Simulation summary

formula & space group & system & theory & remark & result \\
\hline
gaseous BClI2 & - & name: chlorodiiodoborane & ωB97M-V//ωB97X-D3(BJ) & - & VIE 9.56 eV \\
beta-Ga$_{2}$O$_{3}$ & - & substitutional Hf on the Ga site complexed with a H interstitial defect, Ga site with CN = 6, q = 0, Cs defect geometry & r²SCAN & - & mean H–Ga distance over 2 neighbors of the defect H atom in a 80-site cell with one k-point 1.826 Å; total magnetic moment (spin contribution) 0 μ_B \\
AlMe3 adsorbed on bare wurtzite ZnO(10-10) & - & intact molecule, surface coverage 0.75 nm^-2 & rev-vdW-DF2//r²SCAN+rVV10 & not checked against measurements; at best metastable, as a reacted form is lower in r2SCAN+rVV10 & ΔE$_{ads}$ relative to ½ Al2(CH3)6(g) -1.71 eV \\
[MoCl$_{6}$]²⁻(aq) & - & octahedral, S = 1 & ωB97M-V/SMD//B3LYP-D4 with 12 explicit outer waters & a species may have a lower form & summed IAO partial charge of the outer waters -0.33 e \\
beta-Si3N4 & P63/m & interstitial Ag, charge -1, atom: Si with 4 N at 1.78 to 1.83 Å, 2.5 Å from the defect & r²SCAN ΔSCF & such values missed their lab check; the frozen core may make Si's shifts 10 to 20% too large & Si 2p core-level shift relative to the perfect crystal -1.16 eV; Si 2p initial-state CLS vs. defect-free bulk -0.58 eV; final-state term of the Si 2p CLS (referenced to the defect-free bulk) -0.58 eV \\
Ta & Im-3m & free-standing 0.94 nm thick (110) film, 4 atomic layers & r²SCAN & not checked against measurements & energy per atom relative to the bulk crystal at 0 K 0.611 eV atom⁻¹; excess energy normalized by the nominal surface area at 0 K 2.53 J m-2 \\
one magnesium atom incorporated on the tantalum sublattice of TaSi$_{2}$ at 3.3 Å below the silicon-terminated (10$\bar{1}$2) face & - & - & RPBE on rescaled rev-vdW-DF2 geometries & the same calculation in rev-vdW-DF2 missed its lab check on pure metals & E$_{sub}$ (Mg replacing Ta, solid Mg and Ta as references) 2.44 eV; segregation energy relative to the equivalent site 4.2 Å below the surface (negative if this site is favored) -0.36 eV \\
zinc-blende Si$_{0.5}$Ge$_{0.5}$ & - & substitutional S on the Si site, ordered alloy, lowest-energy configuration for each charge state & DD-r²SCAN & not checked against measurements & charge-state +2 relaxation volume, Fermi level pinned to the valence band edge 4.5 Å^3; ΔV$_{rel}$ (q = +2, E$_{F}$ = E$_{C}$) -0.8 Å^3; strain derivative of the defect formation energy, dE_f/dε, for biaxial tension in the (001) plane, q = +2, E$_{F}$ at the VBM -32 meV/%; ∂E$_{form}$/∂ε for [110] uniaxial loading with free lateral relaxation, tensile strain positive, charge +2, Fermi energy at the VBM -15 meV/% \\
zinc-blende GaAs & F-43m & interstitial Si & DD-RSH-CAM & - & shortest Si–Ga bond length, q = -1 2.30 Å \\
CO adsorbed on Si-terminated tetragonal MoSi$_{2}$(112) & - & supercell area of 1.24 nm² & r²SCAN+rVV10//rev-vdW-DF2 & not checked against measurements; the surface itself rearranges & mean adsorption energy (per adsorbate, negative for favorable adsorption) at a surface density of 6.5 nm⁻² -0.74 eV; mean adsorption energy (per adsorbate, negative for favorable adsorption) at a surface density of 8.1 nm⁻² -0.74 eV; mean adsorption energy (per adsorbate, negative for favorable adsorption) at a surface density of 9.7 nm⁻² -0.70 eV \\
Si(100)-(2×1):Cl with Cl–Si–Si–Cl dimers & - & N atom (in C8H24N4Zr; bonded to 2 C and Zr, and to Si of the surface) of reacted Zr(NMe2)4 (split into C6H18ClN3Zr (with Cl from the slab, with no bond to the surface) and C2H6N (on Si)), 0.85 nm⁻² coverage & r²SCAN ΔSCF on r²SCAN+rVV10 geometries & its lab check passed, but had no case like this; other products may be lower & N 1s core-electron binding energy (CEBE) from the adsorbate-free substrate's vacuum level on a scale anchored to one measured line 404.02 eV \\
3C-SiC (F-43m) with Ga on 3.12% of the Si sites (1.5×10²¹ cm⁻³) & - & periodic array of neutral dopants, at the undoped r2SCAN lattice, no spin-orbit coupling & TASK on r²SCAN geometries & the same calculation in HSE06 missed its lab check & theoretical ΔE$_{g}$ on doping (host-like band edges) -0.022 eV \\
the reactant complex of the gas-phase protolysis TaCl5 + CH3CH(CH3)OH → Ta(CH3CH(CH3)O)Cl4 + HCl & - & singlet & ωB97M-V//ωB97X-D3(BJ) & not checked against measurements & relative enthalpy at 298 K (vs. separated reactants) -100.4 kJ/mol \\
ZrSi & Cmcm & missing Si atom & PBEsol + dilute-defect thermodynamics & the same calculation in r2SCAN missed its lab check on diffusion in compounds & E$_{f}$^eff (300 °C, stoichiometric) 2.44 eV; E$_{f}$^eff (300 °C, 0.2 at.% excess Si) 3.92 eV; E$_{f}$^eff (300 °C, 0.2 at.% excess Zr) 0.00 eV \\
adsorbed OH on the Hf/N-terminated (100) surface of HfN & - & supercell area of 1.03 nm² & optB88-vdW//rev-vdW-DF2 & not checked against measurements; the program warned about an electronic state & adlayer formation energy per adsorbate at 1.0/nm², with gaseous H$_{2}$O and H$_{2}$ as reference states -1.88 eV; adlayer formation energy per adsorbate at 3.9/nm², with gaseous H$_{2}$O and H$_{2}$ as reference states -2.00 eV; adlayer formation energy per adsorbate at 5.8/nm², with gaseous H$_{2}$O and H$_{2}$ as reference states -1.99 eV; adlayer formation energy per adsorbate at 7.8/nm², with gaseous H$_{2}$O and H$_{2}$ as reference states -2.00 eV; adlayer formation energy per adsorbate at 9.7/nm², with gaseous H$_{2}$O and H$_{2}$ as reference states -1.98 eV; adlayer formation energy per adsorbate at 11.7/nm², with gaseous H$_{2}$O and H$_{2}$ as reference states -1.87 eV \\
TiN(111) covered by 2/3 ML O + 1/3 ML OH, both on the N sites that continue the bulk lattice & - & C atom (in C7H18NSi, which has no bond to the surface; bonded to 2 H, N and C; one of 2 alike) of reacted trimethyl(pyrrolidino)silane (turned into C7H18NSi (with H from the slab, with no bond to the surface)), 1.08 nm⁻² coverage & RPBE ΔSCF on r²SCAN+rVV10 geometries & not checked against measurements; an idealized termination; other products may be lower; the hole is probably overscreened in this small cell; a charge-transfer final state, so the main line may lie higher & core-level C 1s binding-energy shift (relative to C bonded to 2 H, N and C in gaseous SiMe3(NC4H8), after adding the adsorbate-free surface's work function) -0.17 eV \\